Calculated properties

formula  symmetry  case  theory  nearest-neighbour Ca–O distance, charge state +1 [Å]  off-center displacement of Ca (charge state +1) [Å]  nearest-neighbour Ca–O distance, charge state -1 [Å]  off-center displacement of Ca (charge state -1) [Å]  nearest-neighbour Ca–O distance, charge state -2 [Å]  off-center displacement of Ca (charge state -2) [Å]
HfZrO4  Cmmm  Ca on Hf's site  DD-RSH-CAM  2.11  0.37  2.23  0.10  2.23  0.00